First-principles data

With r2SCAN+rVV10, we obtain for the (100) surface of Ag2CdSnSe2S2 [C2] (remark: may be polar) a surface energy of 0.93 J/m2.
Calculations on PdAl2Br8 [C2/m] with r2SCAN+rVV10 yield a formation energy of -1.00 eV/atom.
With r2SCAN meta-GGA, we obtain for Zr6AlSn [P-6m2] a shear modulus of 32 GPa and a Young's modulus of 86 GPa.
With HSE06 hybrid DFT, we obtain for rubidium silver hafnium telluride (Rb2Ag2HfTe4) [P42/mcm, tetragonal] a calculated band gap of 2.17 eV.
With r2SCAN meta-GGA, we obtain for the Ni-Os-Pt-Zn compound Ni6OsPt8Zn [I4/mmm, tetragonal] a volume of 13.4 Å³/atom.
With r2SCAN meta-GGA, we obtain for tantalum nickel gallium germanide (Ta6Ni16Ga4Ge3) [I4/mmm, tetragonal] a bulk modulus of 220 GPa.
Calculations on yttrium beryllium boride (YBe2B13) [C2/m, monoclinic] with r2SCAN meta-GGA yield a net magnetic moment of 0.00 μB/atom.
Calculations on the Ta-Rh-Zn compound TaRh6Zn5 [Cmmm, orthorhombic] with r2SCAN meta-GGA yield a bulk modulus of 206 GPa.
Calculations on the 4H-BaGeO3(11-21) surface [P63/mmc, hexagonal] with r2SCAN meta-GGA (remark: perhaps lowered by a distortion) yield a surface energy of 0.77 J/m2.
With r2SCAN+rVV10, we obtain for Be2Si2C3 [P42/nmc, tetragonal] a formation energy of -0.18 eV/atom.
Calculations on CoSi2 [P4/mmm] with r2SCAN meta-GGA (remark: the magnetic order is undecided) yield a largest atomic moment of 0.56 μB, a magnetisation of 0.00 T, a size of the spin polarisation at Fermi level of 0.00 % and a lead of parallel spins over the best other order of -0.4 meV per magnetic atom.
With r2SCAN meta-GGA, we obtain for Ta4W18SbP [P4mm, tetragonal] a density of 17.70 g/cm³, an energy above competing phases of 97 meV/atom, a cohesive energy of 7.60 eV/atom and a states at Fermi level of 0.36 per eV per atom.
With r2SCANh, we obtain for Ba16Ag15Sb15PH [Amm2, orthorhombic] a net magnetic moment of 0.00 μB/atom.
Calculations on rubidium tantalum oxide (Rb3TaO4) [Pnma, orthorhombic] with HSE06 hybrid DFT yield a calculated band gap of 5.16 eV.
Calculations on BeZnGe2As4 [P-42c, tetragonal] with py-sc-fermi, on r2SCAN's energies with HSE06's band edges yield a Fermi level at 300 K, above the valence-band top of 0.00 eV and a log10 of the free holes per cm³ at 300 K of 18.8.
Calculations on RbSiF5 [Cm] with HSE06 hybrid DFT yield a calculated least direct gap of 7.76 eV.
With r2SCAN+U, we obtain for lithium manganese oxide (LiMnO2) [I41/a, tetragonal] a calculated band gap of 1.47 eV.
With r2SCAN meta-GGA, we obtain for KTa10Nb4S4 [P4/mmm] a net magnetic moment of 0.00 μB/atom.
With r2SCAN+rVV10, we obtain for Cs10LiBiCu4Nb4Te20 [C2, monoclinic] a shear modulus of 7 GPa and a Young's modulus of 19 GPa.
Calculations on LiScHf4Zr15O39 [P1] with r2SCAN meta-GGA yield a formation energy of -3.66 eV/atom.
Calculations on TaO(BO3) [Imma, orthorhombic] with r2SCAN+rVV10 yield a calculated band gap of 3.24 eV.
With r2SCAN meta-GGA, we obtain for yttrium zirconium tin antimonide (Y3Zr2Sn2Sb) [I4/mmm, tetragonal] a volume of 27.5 Å³/atom.
Calculations on the (10-11) surface plane of zirconium aluminum carbide (Zr5Al2C3) [R-3m, rhombohedral] with r2SCAN meta-GGA yield a surface energy of 2.01 J/m2.
Calculations on Sr8SiBi2Te3 [C2, monoclinic] with r2SCAN+rVV10 yield a net magnetic moment of 0.00 μB/atom.
With r2SCAN meta-GGA, we obtain for the (001) surface of ZrPtAu2 [Pmmn] a surface energy of 1.43 J/m2.
With r2SCAN+rVV10, we obtain for cesium silver arsenide (Cs2AgAs) [Cmcm, orthorhombic] a calculated least direct gap of 1.25 eV.
With r2SCAN meta-GGA, we obtain for the (118) surface plane of Zr-Ga compound ZrGa3 [I4/mmm, tetragonal] a surface energy of 1.03 J/m2.
With r2SCAN meta-GGA, we obtain for sodium platinum silicide (NaPt4Si3) [P4/mmm, tetragonal] a density of 11.44 g/cm³, an energy above competing phases of 14 meV/atom, a cohesive energy of 5.45 eV/atom and a states at Fermi level of 0.29 per eV per atom.
Calculations on chromium titanium oxide (Cr2TiO8) [P-3m1, trigonal] with r2SCAN+rVV10 yield a density of 3.19 g/cm³, an energy above competing phases of 3 meV/atom and a cohesive energy of 5.36 eV/atom.
With r2SCAN meta-GGA, we obtain for titanium gallium germanide (Ti4GaGe) [Pmma, orthorhombic] (remark: the magnetic order is undecided) a net magnetic moment of 0.08 μB/atom.
Calculations on Ti4VN5 [I4/m] with r2SCAN meta-GGA yield a formation energy of -1.82 eV/atom.
With r2SCAN meta-GGA, we obtain for a neutral vacant O site in rubidium iridium oxide (Rb3IrO5) [Cmcm, orthorhombic] a change of the net moment by a vacancy of 0.00 μB.